compound	symmetry	theory	lowest optical phonon at the zone centre (negative if imaginary) [cm⁻¹]
La2TiRuO6	P4/mmm	MACE-MPA-0 (machine-learned potential)	-126.2